{"compound": "rutile TiO₂ supercell (12 formula units) containing 1 oxygen vacancy and 2 Al substituting for Ti", "system": "lowest arrangement found, stress-free", "method": "GGA-PBEsol", "remark": "not checked against measurements", "energy relative to 0.833 rutile TiO2 + 0.083 corundum Al2O3 [meV per formula unit]": 138.1}